DFT results

With r²SCAN, we obtain for ScHf2ZrAs4 (space group P2/m) an absorption of a small sphere in water (400 to 700 nm) of 16 μm²/μm³ and an absorption of a small sphere in water (700 to 1350 nm) of 12 μm²/μm³.

Calculations on RuIrTe4 (space group No. 10) with r²SCAN yield a bulk modulus of 114 GPa.

Calculations on Li3RhH6 (space group No. 62) with HSE06 yield a computed least direct gap of 3.90 eV and a computed band gap with spin-orbit coupling of 3.50 eV.

Calculations on ErCu3O2(SeO3)2Cl francisite with r²SCAN (remark: 4f levels left out) yield an energy above hull of 0.0 meV/atom, a density of 5.50 g/cm³ and a net moment without 4f moments of 3 μB per formula unit.

With r²SCAN, we obtain for Sc4PdAg2Ga (space group R-3m) a bulk modulus of 96 GPa.

Calculations on NaSr2AcS4 (space group No. 10) with r2SCAN+rVV10 yield a field gradient Vzz (Na) of 0.029 ×10²¹ V/m², a field gradient's asymmetry (Na) of 0.14, a quadrupole coupling size (Na) of 0.074 MHz, a highest NQR line (Na) of 0.037 MHz, a field gradient Vzz (Ac) of -12.8 ×10²¹ V/m² and a field gradient's asymmetry (Ac) of 0.24.

Calculations on Sc4NiGa (space group No. 11) with r²SCAN yield a formation energy of -0.39 eV/atom.

Calculations on Co2TiIn (space group No. 225) with r²SCAN yield a colour CIELAB (L*) of 76, a colour CIELAB (a*) of 2, a colour CIELAB (b*) of -4 and a colour CIELAB (C*) of 5.